{"formula": "SrCa2Ti2O7", "sg": "I4/mmm", "case": "(001) surface", "xc": "r²SCAN", "surface formation energy [J/m²]": 1.10}
{"formula": "ThCu₄Au", "sg": "F4̄3m, No. 216", "xc": "GGA-PBEsol", "theoretical density [g cm⁻³]": 12.40, "formation energy ΔEcp relative to the most competing phases [meV atom⁻¹]": -21, "N(EF) [per eV per atom]": 0.51}
{"formula": "Pt₅Cu₆", "sg": "P1, No. 1", "xc": "RPBE", "RPBE adsorption energy of O [eV]": 1.179, "OOH adsorption energy (RPBE) [eV]": 3.74, "ΔE(*O) − ΔE(*OOH) (GGA-RPBE) [eV]": -2.56}
{"formula": "BaPt₃Ga₂", "sg": "P6/mmm, No. 191", "xc": "r²SCAN", "calculated band gap Eg [eV]": 0.00}
{"formula": "SrCa3Ti4O12", "sg": "Pm", "xc": "derived from HSE06, and from the study of self-trapping (r2SCAN, with the carrier's self-interaction removed), with any spin-orbit correction", "calculated bandgap with any SOC correction, minus the depth of the hole polaron level [eV]": 2.45}
{"formula": "ScMg₂Zn", "sg": "I4/mmm, No. 139", "xc": "r²SCAN", "formation enthalpy [eV atom⁻¹]": -0.19}
{"formula": "PtCd2In", "sg": "P63/mmc", "case": "(10-12) surface", "xc": "RPBE", "WF [eV]": 3.94}
{"formula": "LuCu₄Al₈", "sg": "I4/mmm, No. 139", "xc": "r²SCAN", "shear modulus G [GPa]": 73, "Young's modulus [GPa]": 181}
{"formula": "HgInAlSe₄", "sg": "I4̄, No. 82", "xc": "HSE", "calculated band gap Eg [eV]": 1.86}
{"formula": "PbZr₁₅O₃₂", "sg": "P1, No. 1", "xc": "r2SCAN0", "formation enthalpy [eV atom⁻¹]": -3.63}
{"formula": "CuCdAlTe₃", "sg": "C222₁, No. 20", "case": "carriers: holes", "xc": "HSE06 with spin-orbit coupling where it matters, at 300 K", "hole density-of-states effective mass (HSE06) [m_e]": 0.70}
{"formula": "Zn₂SnGeP₄", "sg": "I4̄, No. 82", "xc": "r2SCAN+rVV10", "formation enthalpy [eV atom⁻¹]": -0.27}
{"formula": "CaAl₂Si₂", "sg": "P3̄m1, No. 164", "case": "(101̄1) surface", "xc": "r²SCAN", "surface formation energy [J/m²]": 0.70}
{"formula": "La₃BiSe₆", "sg": "Cmc2₁, No. 36", "xc": "r2SCAN+rVV10", "static permittivity εs in the screened Coulomb potential of a point charge": 17.2}
{"formula": "Ge₃TeSe₂", "sg": "Cm, No. 8", "case": "(010) surface", "xc": "r2SCAN+D4", "surface formation energy [J/m²]": 0.38}
{"formula": "La₂Zn₅Al", "sg": "Cmcm, No. 63", "xc": "r2SCAN+rVV10", "compression modulus [GPa]": 71}